{"compound": "SnCo2Mn", "space_group": "Fm-3m, cubic", "method": "HSEsol", "density of states N(E) averaged over approximately E_F ± 0.2 eV [states/eV per atom]": 0.541, "spin polarization near the Fermi level [%]": -46.71, "highest spin magnetic moment among all atomic sites [Bohr magnetons]": 3.776, "experimental value": "ordered moment = 3.6 μB (L2_1, for Mn)"}
{"compound": "TiRbBr3", "space_group": "P63/mmc, hexagonal", "system": "-2.4% biaxial strain in the (11-20) plane, other dimensions held", "method": "PBEsol", "density of states N(E) averaged over approximately E_F ± 0.2 eV [states/eV per atom]": 0.454, "highest spin magnetic moment among all atomic sites [Bohr magnetons]": 0.992, "ΔE vs. the undeformed cell [meV per atom]": 6.224, "mean biaxial stress (tension positive) [GPa]": -1.452}
{"compound": "NbTiCrN3", "space_group": "I4mm, tetragonal", "method": "r²SCAN", "remark": "not the ground state", "density of states N(E) averaged over approximately E_F ± 0.2 eV [states/eV per atom]": 0.388, "spin polarization near the Fermi level [%]": 16.22, "highest spin magnetic moment among all atomic sites [Bohr magnetons]": 2.555}
{"compound": "Fe3Pt2Mn3", "space_group": "R-3m, rhombohedral", "system": "at 3 GPa", "method": "HISS", "remark": "not the ground state; doubtful: the run may have ended in a false, metastable or unconverged electronic or spin state", "density of states N(E) averaged over approximately E_F ± 0.2 eV [states/eV per atom]": 0.205, "spin polarization near the Fermi level [%]": 13.75, "highest spin magnetic moment among all atomic sites [Bohr magnetons]": 4.016}
{"compound": "CoIrV6", "space_group": "I4/mmm, tetragonal", "method": "rMS-RPBEl", "density of states N(E) averaged over approximately E_F ± 0.2 eV [states/eV per atom]": 0.929, "spin polarization near the Fermi level [%]": 30.52, "highest spin magnetic moment among all atomic sites [Bohr magnetons]": 1.314}
{"compound": "InAl2N2P", "space_group": "P3m1", "method": "WC", "density of states N(E) averaged over approximately E_F ± 0.2 eV [states/eV per atom]": 0.074}
{"compound": "AlCo5", "space_group": "P-62m, hexagonal", "system": "-2% biaxial strain in the (0001) plane", "method": "r²SCAN", "density of states N(E) averaged over approximately E_F ± 0.2 eV [states/eV per atom]": 0.682, "spin polarization near the Fermi level [%]": -56.73, "highest spin magnetic moment among all atomic sites [Bohr magnetons]": 1.801}
{"compound": "NbW2S5Te", "space_group": "P3m1, trigonal", "method": "r2SCAN+D3(BJ)", "density of states N(E) averaged over approximately E_F ± 0.2 eV [states/eV per atom]": 0.309, "G_H [GPa]": 37.05, "aggregate Young's modulus Y (VRH) [GPa]": 91.42, "c11 [GPa]": 213.2, "c12 [GPa]": 54.03, "c13 [GPa]": 12.14}
{"compound": "PtTe5", "space_group": "Cmmm, orthorhombic", "method": "r²SCAN", "density of states N(E) averaged over approximately E_F ± 0.2 eV [states/eV per atom]": 0.256}
{"compound": "A15 V3Ir", "space_group": "Pm-3n", "method": "PBEsol", "remark": "doubtful", "density of states N(E) averaged over approximately E_F ± 0.2 eV [states/eV per atom]": 0.721}
{"compound": "PtFeTaTi", "space_group": "F-43m, cubic", "system": "on the lattice of TiTaFeCo", "method": "r²SCAN", "density of states N(E) averaged over approximately E_F ± 0.2 eV [states/eV per atom]": 1.002, "⟨v_F⟩ [10⁵ m/s]": 3.311, "spin polarization near the Fermi level [%]": 1.41, "G_H [GPa]": 56.32, "aggregate Young's modulus Y (VRH) [GPa]": 159.3, "c11 [GPa]": 351.9}
{"compound": "InMn4Ti", "space_group": "F-43m, cubic", "method": "PBEsol", "density of states N(E) averaged over approximately E_F ± 0.2 eV [states/eV per atom]": 1.312, "spin polarization near the Fermi level [%]": 37.73, "G_H [GPa]": 49.18, "aggregate Young's modulus Y (VRH) [GPa]": 136.6, "c11 [GPa]": 291.7, "c12 [GPa]": 162.3}
{"compound": "WP2", "space_group": "Cmc21", "system": "+1.2% shear strain between [100] and [001]", "method": "TM", "density of states N(E) averaged over approximately E_F ± 0.2 eV [states/eV per atom]": 0.180}
{"compound": "AgIr7", "space_group": "Fm-3m, cubic", "method": "BEEF-vdW", "density of states N(E) averaged over approximately E_F ± 0.2 eV [states/eV per atom]": 1.408}
{"compound": "Fe5Nb4Sc", "space_group": "P4/mmm, tetragonal", "method": "MS-B86bl", "density of states N(E) averaged over approximately E_F ± 0.2 eV [states/eV per atom]": 0.656, "spin polarization near the Fermi level [%]": 56.55, "highest spin magnetic moment among all atomic sites [Bohr magnetons]": 1.541}
{"compound": "Ni2PdSi2", "space_group": "I4/mmm, tetragonal", "system": "at 6 GPa", "method": "PBEsol", "density of states N(E) averaged over approximately E_F ± 0.2 eV [states/eV per atom]": 0.580}